* Σ59 (553)[1-10] symmetric tilt grain boundary in diamond-cubic C: PBEsol (remark: from thin grains and few k-points, so it can be tenths of an eV off) topmost occupied level with respect to the bulk VBM -0.23 eV, lowest unoccupied level with respect to the bulk conduction band bottom -0.17 eV
* Σ59 (7-13)[11-2] symmetric tilt grain boundary in diamond-cubic Ge: r2SCAN (remark: from thin grains and few k-points, so it can be tenths of an eV off) topmost occupied level with respect to the bulk VBM -0.05 eV, lowest unoccupied level with respect to the bulk conduction band bottom -0.06 eV
* twin boundary on the (311) plane of β-Ga2O3: r2SCAN (remark: from thin grains and few k-points, so it can be tenths of an eV off; a lower structure may exist) topmost occupied level with respect to the bulk VBM 0.08 eV, lowest unoccupied level with respect to the bulk conduction band bottom -0.22 eV
* the (321) twin boundary in rutile TiO2: r2SCAN (remark: from thin grains and few k-points, so it can be tenths of an eV off; may depend on the cell's size; a lower structure may exist; the boundary is a wide layer) topmost occupied level with respect to the bulk VBM -0.19 eV, lowest unoccupied level with respect to the bulk conduction band bottom 0.09 eV